DFT results

r²SCAN run on β-silicon nitride (P63/m), migration of the Be interstitial, path: the lowest for long-range travel along one line, charge +2 (remark: a rival form or path lies close; not checked against measurements) finished: lowest eigenvalue of the saddle-point elastic dipole tensor relative to the orientation-averaged ground state (positive for lattice expansion) = -9.3 eV, ΔP_2 (ΔP_1 ≤ ΔP_2 ≤ ΔP_3), principal values of the saddle-point elastic dipole minus the orientation-averaged ground-state dipole, positive = expansive = -8.7 eV, largest principal value of the saddle-point elastic dipole tensor relative to the orientationally averaged ground-state dipole tensor (positive for lattice expansion) = 0.1 eV
r2SCAN-D4//ωB97X-D3(BJ) run on polar dissociation of an isolated AsFCl2 molecule to AsCl2⁺ and F⁻ by electron impact (remark: not checked against measurements) finished: thermochemical threshold at 0 K = 9.88 eV
RPBE on r2SCAN geometries run on iridium (Ir) (Fm-3m), Ti_Ir at the ISF on the (111) plane (remark: not checked against measurements) finished: segregation energy at the site closest to the fault plane (negative = bound) = -0.296 eV
LDA run on polar Pca2₁ HfO2 with cation-site Ta and anion-site N fractions of 12.5% and 6.25% respectively, stress-free, one quasi-random Hf28Ta4O60N4 cell, uniform polarization reversal through the tetragonal structure (remark: not checked against measurements; the tetragonal structure is distorted) finished: ΔE_sw (switching barrier) = 93.5 meV per formula unit, total energy change on polarization reversal with the dopant configuration frozen = -0.4 meV per formula unit, spontaneous polarization P_s (half the switched charge along c) = 57.6 μC cm⁻²
rev-vdW-DF2 run on CH2NC(ads) → CH2(ads) + CN(ads) on NiSi(010) (Ni–Si termination, axis order b < a < c) (remark: not checked against measurements) finished: energy change of the surface reaction, each species adsorbed on its own = -0.43 eV
HSE06-D3(BJ)//r2SCAN+rVV10 run on FeCl2(10-14), reaction Fe* + 2 Cl* + Hacac(g) → Fe vacancy + FeCl(acac)(g) + HCl(g) at a top Fe atom (originally bonded to 5 Cl), 1.50 nm² cell (remark: r2SCAN+rVV10 missed its lab check on which materials etch; includes a rearrangement of the surface; the vacancy's form may be peculiar to r2SCAN+rVV10) finished: overall energy of reaction per atom etched = 3.26 eV
LAK on r2SCAN geometries run on amorphous indium zinc oxide with an atomic In:Zn ratio of 1:2, O atom (neighbours Zn at 1.91 Å (which has 4 O), Zn at 1.95 Å (3 O), Zn at 1.97 Å (4 O), Zn at 2.11 Å (4 O); 2.5 Å from the defect) at an O vacancy holding two H (charge +1; as two H on metals; the missing O was bonded to 1 In and 3 Zn; nearest metals Zn at 1.7 Å, In at 1.9 Å, Zn at 2.2 Å, Zn at 2.7 Å and In at 3.2 Å) (remark: a learned potential made the glass; this form is never the stable one in HSE06) finished: one-third of the trace of the ¹⁷O hyperfine tensor = -26.5 MHz, principal ¹⁷O hyperfine coupling constant of smallest magnitude = -12.0 MHz, ¹⁷O HFC tensor principal value of intermediate magnitude = -12.4 MHz, ¹⁷O hyperfine principal value (largest in magnitude) = -55.2 MHz
ωB97X-D3(BJ) run on gaseous MoCl3(PMe3)2, name: trichlorobis(trimethylphosphine)molybdenum finished: lowest Hirshfeld spin population on one trimethylphosphine ligand = 0.09, highest Hirshfeld spin population on one trimethylphosphine ligand = 0.12